DFT-PBEsol predicts that AuSbTe2 (No. 65) (remark: doubtful) has a Fermi-surface average of vF of 8.928 10⁵ m/s. DFT-r2SCAN gives ScSn2TaO6 (Fm-3m) a cell volume per atom of 13 Å^3/atom.